First-principles data

DFT-PBEsol run on BaFe2SnO6 (R3), on the lattice of BaFe2TiO6 finished: calculated direct gap Eg,dir = 0.401 eV